DFT results

When a nickel-for-zinc substitution in cubic Zn4SeS3 in P-43m (atomically ordered alloy) is calculated with HSE06 hybrid DFT (remark: less sure for a partly filled d or f shell; the host's gap may be too narrow; this method missed its lab check), the transition level above valence band (0/-1) is 2.13 eV and the transition level below conduction band (0/-1) is 0.90 eV.
When a bromine-for-antimony substitution in zinc-blende indium monoantimonide is calculated with HSE06 + a hydrogenic model with r2SCAN's band mass (remark: an unsure finite-size correction; spin-orbit coupling matters here, and is left out; this method missed its lab check), the transition level above valence band (+2/+1) is 0.36 eV, the transition level below conduction band (+2/+1) is 0.00 eV, the transition level above valence band (+1/0) is 0.36 eV and the transition level below conduction band (+1/0) is 0.00 eV.
We ran HSE06 hybrid DFT on self-trapped holes (a peroxide at charge +2) in amorphous InGaZnO4 (cooled at 270 K/ps) (average for sites at the top of the valence band) (remark: a learned potential made the glass; not checked against measurements, and a related check on crystals missed) and found that its transition level above valence band (+2/0) is 0.82 eV.
We ran HSE06 hybrid DFT on a silicon-for-sulfur substitution in B1 lead monosulfide (remark: spin-orbit coupling matters here, and is left out; this method missed its lab check) and found that its transition level above valence band (-1/-2) is 0.12 eV and its transition level below conduction band (-1/-2) is 0.69 eV.
When an arsenic-for-silicon substitution paired with a missing silicon atom in 4H-carborundum (hexagonal and quasi-cubic Si sites, net spin 2 μB at charge +1 and 3 μB at charge 0, metastable configuration at charge +1) is calculated with r2SCAN meta-GGA (remark: the same atoms are lower as another defect; may be a broken-symmetry spin state; the spin is unsure; this method missed its lab check), the transition level above valence band (+1/0) is 0.38 eV and the transition level below conduction band (+1/0) is 2.23 eV.
When Hf on Si's site next to Mg on Si's site in alpha-quartz SiO2 in P3221 (in its lowest form at each charge) is calculated with DD-r2SCAN (remark: the pair may not be bound; not checked against measurements), the transition level above valence band (-1/-2) is 5.54 eV.
When S on Se's site in free-standing monolayer GeSe (puckered) is calculated with dielectric-dependent range-separated hybrid r2SCAN (remark: the defect holds the carrier little better than the perfect sheet does; the same atoms are lower as another defect; an unsure charge correction; such values missed their lab check), the transition level above valence band (0/-2) is 2.64 eV, the transition level below conduction band (0/-2) is 0.01 eV and the transition level relative to the vacuum level (0/-2) is -2.87 eV.
We ran HISS on a carbon-for-oxygen substitution paired with a missing oxygen atom in beta-gallium sesquioxide (4-fold Ga-coordinated O site (mean distance 2.01 Å) and 3-fold Ga-coordinated O site (mean distance 1.87 Å), total magnetic moment 0 μB for q = +2 and 1 μB for q = +1, metastable configuration for q = +1) (remark: one charge is never the lowest (negative U); this method missed its lab check) and found that its transition level above valence band (+2/+1) is 4.23 eV and its transition level below conduction band (+2/+1) is 1.16 eV.
We ran HSE06 hybrid DFT on Ir on Ti's site in rutile TiO2 in P42/mnm (net spin 2 μB at charge +1 and 1 μB at charge 0) (remark: depends on the cell's size) and found that its transition level above valence band (+1/0) is 1.55 eV and its transition level below conduction band (+1/0) is 1.87 eV.
We ran r2SCAN+rVV10 on free-standing 1T-ZrSe2 monolayer with an H interstitial inside the layer (remark: the same atoms are lower as another defect; such values missed their lab check) and found that its transition level above valence band (+1/-1) is 0.31 eV, its transition level below conduction band (+1/-1) is 0.54 eV and its transition level relative to the vacuum level (+1/-1) is -5.68 eV.
We ran DD-RSH-CAM on a lithium-for-aluminum substitution in zinc-blende aluminum monophosphide (remark: a charge may not be stable) and found that its transition level above valence band (0/-1) is 0.81 eV, its transition level below conduction band (0/-1) is 1.68 eV, its transition level above valence band (-1/-2) is 1.04 eV and its transition level below conduction band (-1/-2) is 1.45 eV.
We ran HSE06 hybrid DFT on a germanium-for-indium substitution in cubic InAl3As4 in P-43m (atomically ordered alloy) (remark: not converged with the cell's size; a lower state may be missing; a charge may not be stable; this method missed its lab check) and found that its transition level above valence band (+1/0) is 1.83 eV, its transition level below conduction band (+1/0) is 0.32 eV, its transition level above valence band (0/-1) is 2.06 eV and its transition level below conduction band (0/-1) is 0.09 eV.
We ran HSE06 hybrid DFT on a beryllium-for-lanthanum substitution in hexagonal lanthanum sesquioxide (remark: r2SCAN misplaces the host's 4f levels; the host's gap may be too narrow; not checked against measurements) and found that its transition level above valence band (+3/+2) is 0.47 eV, its transition level below conduction band (+3/+2) is 4.76 eV, its transition level above valence band (+2/+1) is 0.94 eV, its transition level below conduction band (+2/+1) is 4.30 eV, its transition level above valence band (+1/-1) is 1.41 eV and its transition level below conduction band (+1/-1) is 3.82 eV.
When a boron-for-selenium substitution in paraguanajuatite (dibismuth triselenide) (3a site, CN = 6 (Bi), d_avg = 3.07 Å) is calculated with HSE06 hybrid DFT (remark: spin-orbit coupling matters here, and is left out; a charge may not be stable; this method missed its lab check), the transition level above valence band (+3/-3) is 0.81 eV and the transition level below conduction band (+3/-3) is 0.03 eV.
When an interstitial palladium atom in monoclinic diarsenic triselenide in C2/m is calculated with DD-RSH-CAM (remark: a lower state may be missing; less sure for a partly filled d or f shell; a charge may not be stable; this method missed its lab check), the transition level above valence band (+2/+1) is 0.17 eV, the transition level below conduction band (+2/+1) is 0.77 eV, the transition level above valence band (+1/0) is 0.26 eV and the transition level below conduction band (+1/0) is 0.68 eV.
We ran r2SCAN with HSE06 band edges on an interstitial tantalum atom in cubic MgZn3Se4 in P-43m (atomically ordered alloy) (remark: a lower state may be missing; spin-orbit coupling matters here, and is left out; less sure for a partly filled d or f shell; an unsure finite-size correction; the host's gap may be too narrow) and found that its transition level above valence band (+3/+2) is 0.54 eV and its transition level below conduction band (+3/+2) is 2.10 eV.
We ran r2SCAN with HSE06 band edges on an interstitial titanium atom in cubic InAl3P4 in P-43m (atomically ordered alloy) (remark: a lower state may be missing; less sure for a partly filled d or f shell; a charge may not be stable; the host's gap may be too narrow) and found that its transition level above valence band (+1/-1) is 2.36 eV and its transition level below conduction band (+1/-1) is 0.05 eV.
When a missing indium atom paired with an interstitial fluorine atom in bixbyite diindium trioxide in Ia-3 (6-fold O-coordinated In site, mean distance 2.19 Å, total magnetic moment 2 μB for q = 0 and 1 μB for q = -1) is calculated with HSE06 hybrid DFT (remark: the same atoms are lower as another defect; one charge is never the lowest (negative U)), the transition level above valence band (0/-1) is 2.04 eV and the transition level below conduction band (0/-1) is 0.56 eV.
We ran HSE06 hybrid DFT on H-adatom-decorated Hf_Mo in isolated 1L 2H-MoTe2 (remark: the same atoms are lower as another defect; such values missed their lab check) and found that its transition level above valence band (+1/0) is -0.09 eV, its transition level below conduction band (+1/0) is 1.66 eV, its transition level relative to the vacuum level (+1/0) is -5.31 eV, its transition level above valence band (0/-1) is 0.62 eV, its transition level below conduction band (0/-1) is 0.95 eV and its transition level relative to the vacuum level (0/-1) is -4.60 eV.
We ran HSE06 hybrid DFT on an oxygen interstitial in monoclinic zirconium(IV) oxide in P2_1/c (total magnetic moment 0 μB for q = +2 and 1 μB for q = +1) (remark: one charge is never the lowest (negative U)) and found that its transition level above valence band (+2/+1) is 1.03 eV and its transition level below conduction band (+2/+1) is 4.26 eV.
We ran HSE06 hybrid DFT on a manganese-for-molybdenum substitution in 3R-moly disulfide in R3m (remark: less sure for a partly filled d or f shell; this method missed its lab check) and found that its transition level above valence band (0/-1) is 0.57 eV and its transition level below conduction band (0/-1) is 0.73 eV.
We ran r2SCAN+rVV10 with HSE06 band edges on a cobalt-for-bismuth substitution in monoclinic BiSbTe3 in P2/m (atomically ordered alloy) (remark: an unsure finite-size correction; spin-orbit coupling matters here, and is left out; less sure for a partly filled d or f shell; a charge may not be stable; this method missed its lab check) and found that its transition level above valence band (-1/-2) is 0.41 eV and its transition level below conduction band (-1/-2) is 0.19 eV.
When C on O's site next to La on Hf's site in HfZrO4 in Pc (an ordered alloy, in its lowest form at each charge) is calculated with HSE06 hybrid DFT (remark: not checked against measurements), the transition level above valence band (+1/-1) is 3.22 eV, the pressure coefficient of the transition level's height above the valence band (+1/-1) is -1 meV/GPa and the pressure coefficient of the transition level's depth below the conduction band (+1/-1) is 12 meV/GPa.
When a vanadium-for-boron substitution in cubic boron monoarsenide in F-43m is calculated with HSE06 hybrid DFT (remark: less sure for a partly filled d or f shell; this method missed its lab check), the transition level above valence band (+1/0) is 0.30 eV, the transition level below conduction band (+1/0) is 1.53 eV, the transition level above valence band (0/-1) is 0.92 eV and the transition level below conduction band (0/-1) is 0.91 eV.
When a rhodium-for-aluminum substitution in cubic Ga7AlAs8 in F-43m (atomically ordered alloy) is calculated with r2SCAN with HSE06 band edges (remark: spin-orbit coupling matters here, and is left out; less sure for a partly filled d or f shell; a charge may not be stable; a lower state may be missing), the transition level above valence band (+2/+1) is 0.04 eV and the transition level below conduction band (+2/+1) is 1.44 eV.
We ran r2SCAN with HSE06 band edges + a polaron self-interaction correction on a strontium-for-yttrium substitution in rhombohedral yttrium oxide fluoride (remark: a charge may not be stable; the host's gap may be too narrow; the carriers probably lie mostly on the host's atoms; this method missed its lab check) and found that its transition level above valence band (0/-1) is 1.51 eV and its transition level below conduction band (0/-1) is 5.13 eV.
We ran DD-r2SCAN on Ge on Al's site next to Zr on Al's site in wurtzite AlN in P63mc (in its lowest form at each charge) (remark: the pair may not be bound; its two charges lie on unlike sites or axes; not checked against measurements) and found that its transition level above valence band (+2/0) is 4.46 eV, its pressure coefficient of the transition level's height above the valence band (+2/0) is 17 meV/GPa and its pressure coefficient of the transition level's depth below the conduction band (+2/0) is 26 meV/GPa.
When an arsenic-for-tellurium substitution in cubic cadmium(II) telluride is calculated with DD-RSH-CAM (remark: spin-orbit coupling matters here, and is left out; not converged with the cell's size; a lower state may be missing; this method missed its lab check), the transition level above valence band (0/-1) is 0.42 eV and the transition level below conduction band (0/-1) is 1.54 eV. Measurements on CdTe (F-43m) find a defect level above the valence band of 92 meV (for As, acceptor, Te site, photoluminescence) and a defect level above the valence band of 92 meV, or 0.092 eV (for As, shallow acceptor, Te site).
When a manganese-for-aluminum substitution in monoclinic ScAl7N8 in Cm (ordered alloy, Wyckoff position 2a, coordinated by 4 N at an average distance of 1.91 Å) is calculated with HSE06 hybrid DFT (remark: less sure for a partly filled d or f shell; the host's gap may be too narrow; this method missed its lab check), the transition level above valence band (+2/+1) is 0.72 eV, the transition level below conduction band (+2/+1) is 4.63 eV, the transition level above valence band (+1/0) is 1.48 eV, the transition level below conduction band (+1/0) is 3.86 eV, the transition level above valence band (0/-1) is 2.10 eV and the transition level below conduction band (0/-1) is 3.25 eV.
We ran r2SCAN with HSE06 band edges on an interstitial nickel atom in cubic scandium sesquioxide (remark: a lower state may be missing; less sure for a partly filled d or f shell; a charge may not be stable; the host's gap may be too narrow) and found that its transition level above valence band (+3/+2) is 0.65 eV and its transition level below conduction band (+3/+2) is 5.05 eV.
When a magnesium-for-hafnium substitution paired with a titanium-for-hafnium substitution in o-hafnium(IV) oxide in Pca2_1 (lowest formation energy configuration for each q) is calculated with HSE06 hybrid DFT (remark: the pair may not be bound; its two charges lie on unlike sites or axes; not checked against measurements), the transition level above valence band (-2/-3) is 4.20 eV, the pressure coefficient of the transition level's height above the valence band (-2/-3) is 27 meV/GPa and the pressure coefficient of the transition level's depth below the conduction band (-2/-3) is -18 meV/GPa.
We ran DD-RSH-CAM on an arsenic-for-oxygen substitution in rhombohedral lead zirconate titanate 50/50 in R3m (at the 9b position, nearest neighbors 1 Zr, 1 Ti and 1 Pb, mean distance 2.19 Å) (remark: an unsure finite-size correction; this method missed its lab check) and found that its transition level above valence band (+7/+5) is 1.50 eV and its transition level below conduction band (+7/+5) is 2.91 eV.